Simulation summary

Task: estimate the r2SCAN+rVV10 result for the reaction Ge-Ge + HF → Ge-F + H-Ge of one molecule with one Ge-Ge bond in amorphous GeSe (at one 2.5 Å bond picked as typical, with the attacked Ge bonded to 2 Se and 2 Ge, and the leaving Ge to 2 Se and 2 Ge at angles of 92°, 99° and 144° to the bond, before the molecule comes) (remark: a learned potential made the glass).
Answer: QTAIM charge of the attacked Ge center 0.54 e and net atomic charge of the leaving Ge from Bader analysis 0.50 e